Calculated properties

Compound, Case, Theory, Remark, Result
gaseous SnHCl3, name: trichlorohydridotin, CCSD(T)//ωB97X-D3(BJ), not checked against measurements, vertical IE 11.94 eV; adiabatic ionization energy (AIE) 11.06 eV; VEA 0.37 eV; EA (adiabatic) 1.76 eV; vertical photodetachment energy of the anion 3.17 eV
gaseous GaMe3(PH3), name: trimethyl(phosphine)gallium, CCSD(T)//ωB97X-D3(BJ), not checked against measurements, vertical IE 9.08 eV; adiabatic ionization energy (AIE) 8.04 eV
gaseous SiCl3(OiPr), name: trichloro(isopropoxy)silane, r2SCAN-D4//ωB97X-D3(BJ), not checked against measurements, vertical IE 10.21 eV; adiabatic ionization energy (AIE) 9.76 eV; EA (adiabatic) 0.51 eV; vertical photodetachment energy of the anion 2.61 eV
gaseous InMe(NH3), name: ammine(methyl)indium, CCSD(T)//ωB97X-D3(BJ), not checked against measurements, vertical IE 6.89 eV; adiabatic ionization energy (AIE) 6.64 eV
gaseous CHF2CN, name: difluoroacetonitrile, CCSD(T)//ωB97X-D3(BJ), -, vertical IE 13.89 eV; adiabatic ionization energy (AIE) 13.30 eV
gaseous SiMe2(NEt2), name: (diethylamido)dimethylsilicon, ωB97M-V//ωB97X-D3(BJ), not checked against measurements, vertical IE 6.22 eV; adiabatic ionization energy (AIE) 5.19 eV; VEA 0.17 eV; EA (adiabatic) 0.94 eV; vertical photodetachment energy of the anion 1.67 eV
gaseous InMe2(Me-amd), "name: (N,N'-dimethylacetamidinato)dimethylindium", B2GP-PLYP-D3(BJ)//ωB97X-D3(BJ), not checked against measurements, vertical IE 7.59 eV; adiabatic ionization energy (AIE) 7.23 eV
gaseous Me2NNH2, "name: 1,1-dimethylhydrazine", ωB97M-V//ωB97X-D3(BJ), -, vertical IE 8.80 eV; adiabatic ionization energy (AIE) 7.17 eV
gaseous SnMe3(OiPr), name: isopropoxotrimethyltin, r2SCAN-D4//ωB97X-D3(BJ), not checked against measurements, vertical IE 8.43 eV; adiabatic ionization energy (AIE) 8.12 eV
gaseous GaCl3(OMe2), name: trichloro(dimethyl ether)gallium, r2SCAN-D4//ωB97X-D3(BJ), not checked against measurements, "vertical IE 10.24 eV; adiabatic ionization energy (AIE) 9.95 eV; adiabatic electron affinity (anion is a weakly bound complex of fragments) 1.23 eV; VDE (fragmented anion, loosely held together) 3.47 eV"
gaseous ScMe, name: methylscandium, ωB97M-V//ωB97X-D3(BJ), "not checked against measurements; spin-contaminated; not a one-electron transition, so may not be a spectrum's first strong band", vertical IE 6.13 eV
gaseous Me2SO2, name: dimethyl sulfone, B2GP-PLYP-D3(BJ)//ωB97X-D3(BJ), -, vertical IE 10.80 eV; adiabatic ionization energy (AIE) 10.59 eV
gaseous InMe2(OSiH3), name: dimethyl(siloxo)indium, ωB97M-V//ωB97X-D3(BJ), not checked against measurements, vertical IE 9.71 eV; adiabatic ionization energy (AIE) 8.80 eV; EA (adiabatic) 0.76 eV; vertical photodetachment energy of the anion 1.72 eV
gaseous SiCl3(OAc), name: (acetato)trichlorosilane, B2GP-PLYP-D3(BJ)//ωB97X-D3(BJ), not checked against measurements, vertical IE 11.00 eV; adiabatic ionization energy (AIE) 10.32 eV; EA (adiabatic) 0.47 eV; vertical photodetachment energy of the anion 2.73 eV
gaseous Ge(NH2)4, name: tetraaminogermane, CCSD(T)//ωB97X-D3(BJ), not checked against measurements, vertical IE 9.33 eV; adiabatic ionization energy (AIE) 8.69 eV
gaseous Zn(tBu), name: (tert-butyl)zinc, CCSD(T)//ωB97X-D3(BJ), not checked against measurements, vertical IE 6.72 eV; adiabatic ionization energy (AIE) 6.61 eV; VEA 0.85 eV; EA (adiabatic) 0.91 eV; vertical photodetachment energy of the anion 1.00 eV
gaseous Ti(NH2)(NMe2)2, name: amidobis(dimethylamido)titanium, PBE0-D3(BJ)//ωB97X-D3(BJ), not checked against measurements, vertical IE 5.94 eV; adiabatic ionization energy (AIE) 5.81 eV
gaseous Ni(OMe)2, name: dimethoxonickel, B2GP-PLYP-D3(BJ)//ωB97X-D3(BJ), not checked against measurements, vertical IE 9.73 eV
gaseous TiF3(NMe2), name: (dimethylamido)trifluorotitanium, r2SCAN-D4//ωB97X-D3(BJ), not checked against measurements, vertical IE 9.18 eV; adiabatic ionization energy (AIE) 8.59 eV; VEA 0.20 eV; EA (adiabatic) 0.67 eV; vertical photodetachment energy of the anion 1.25 eV
gaseous Si(OEt)2, name: diethoxosilicon, B2GP-PLYP-D3(BJ)//ωB97X-D3(BJ), not checked against measurements, vertical IE 8.93 eV; adiabatic ionization energy (AIE) 8.22 eV
gaseous HfF2Cl, name: chlorodifluorohafnium, CCSD(T)//ωB97X-D3(BJ), not checked against measurements, vertical IE 8.22 eV; adiabatic ionization energy (AIE) 7.96 eV; VEA 1.34 eV; EA (adiabatic) 1.38 eV; vertical photodetachment energy of the anion 1.47 eV
gaseous SiMe3(NEtMe), name: (ethylmethylamino)trimethylsilane, ωB97M-V//ωB97X-D3(BJ), not checked against measurements, vertical IE 7.90 eV; adiabatic ionization energy (AIE) 7.44 eV
gaseous FeOBr2, name: dibromooxoiron, ωB97M-V//ωB97X-D3(BJ), not checked against measurements; spin-contaminated, vertical IE 10.53 eV; vertical photodetachment energy of the anion 4.62 eV
gaseous WCl5(OH2), name: aquapentachlorotungsten, ωB97M-V//ωB97X-D3(BJ), not checked against measurements; far from the other functionals, vertical IE 8.69 eV